Simulation summary

## tetragonal ZrVSi [I4/mmm]
r2SCAN results
enthalpy of formation: -0.80 eV/atom

## NaSrPaZrO6 [Pc]
r2SCAN results
enthalpy of formation: -3.42 eV/atom

## tetragonal LaTeF [P4/nmm]
r2SCAN+rVV10 results
enthalpy of formation: -3.06 eV/atom

## monoclinic InGeSiAs [Cc]
r2SCAN results
enthalpy of formation: -0.04 eV/atom

## triclinic CdZn2Be2S5 [P1]
r2SCAN+rVV10 results
enthalpy of formation: -1.02 eV/atom

## cubic RhAl2 [Fm-3m]
r2SCAN results
enthalpy of formation: -0.72 eV/atom

## tetragonal LiMg6InO8 [I4/mmm]
r2SCAN+rVV10 results
enthalpy of formation: -2.74 eV/atom

## tetragonal Ba6Ti4O13(O2) [P4/nmm]
r2SCAN+U+rVV10 results
enthalpy of formation: -3.25 eV/atom

## monoclinic gallium(III) oxide [C2/m]
HSE06 results
enthalpy of formation: -1.92 eV/atom
observed: Ga2O3 (β, C2/m): formation enthalpy = -260.3 kcal/mol (298 K)

## trigonal ordered Na0.5Li0.5CdAlF6 [P312]
r2SCAN+rVV10 results
enthalpy of formation: -3.27 eV/atom

## tetragonal SrCu16Be7SnSi7Te32 [P-42m]
r2SCANh results
enthalpy of formation: -0.27 eV/atom

## SrCa3Cu4N4 [P-42m]
r2SCAN results
enthalpy of formation: -0.62 eV/atom

## tetragonal ordered Hf0.5Zr0.5Ag [P4mm]
r2SCAN results
enthalpy of formation: -0.12 eV/atom

## orthorhombic silver(I) selenide
r2SCAN results
enthalpy of formation: -0.13 eV/atom
observed: formation enthalpy = -37.67 kJ/mol, or -0.1301 eV/atom

## monoclinic PdTi5Te10 [Cm]
r2SCAN results
enthalpy of formation: -0.76 eV/atom

## tetragonal La23CmCu24Bi32 [I-4]
r2SCAN+rVV10 results
enthalpy of formation: -0.77 eV/atom